Simulation summary

CdF2 (cadmium(II) fluoride), (111) film, about 10 Å thick, with Br for the outermost F by GGA-PBEsol => ionisation energy 7.13 eV